First-principles data

compound; space group; theory; formation energy [eV per atom]
cubic CoNi3Al8; #221; PBEsol; -0.40